Calculated properties

orthorhombic C1 N1 Ti4 (100) (Cmmm, #65), 7.1 Å film by DFT-PBE → density of states within about 0.2 eV of the Fermi level 1.042 states/eV per atom